Calculated properties

Mg<sub>7</sub>CuSi<sub>4</sub> (Cm, No. 8) (middle pair) was studied in GGA-PBEsol, where its density of states N(E) averaged over approximately E<sub>F</sub> ± 0.4 eV equals 0.293 states/eV per atom.
Ge-site Sc in scheelite ZrGeO<sub>4</sub> (1 in 8) was studied in SevenNet-l3i5 (machine-learned potential), where its substitution energy equals -3.04 eV.
The (010) facet of Ga<sub>2</sub>AlB<sub>2</sub>As<sub>5</sub> (Cm, No. 8) (5.6 Å film) was studied in HSE, where its calculated electronic band gap equals 0.81 eV.
The (110) facet of Heusler ZrCo<sub>2</sub>Al (10.6 Å film) was studied in GGA-PBEsol, where its largest atomic spin magnetic moment equals 0.000 Bohr magnetons and its spin polarization P close to the Fermi level equals 3.37 %.
Within HISS, the (10-10) facet of Pt<sub>5</sub>Ni (P-62m, No. 189) (12.2 Å film) is found to have a calculated electronic band gap of 0.00 eV.
FeCo<sub>5</sub> (P-62m, No. 189) was studied in HSE (remark: doubtful: the cells may be in different spin or electronic states, so their differences needn't come from the stated change), where its magnetic moment equals 2.05 μB/atom.
A neutral N-on-P antisite in GaAl3N3P (Amm2) (64-atom cell) was studied in CAM-B3LYP, where its calculated largest spacing between adjacent energy levels near the Fermi level equals 3.429 eV and its calculated electronic gap between occupied and empty levels equals 3.429 eV.
Within SOGGA, Hf3Zr2C2N3 (R3m) is found to have a density of states N(E) averaged over approximately E<sub>F</sub> ± 0.4 eV of 0.249 states/eV per atom.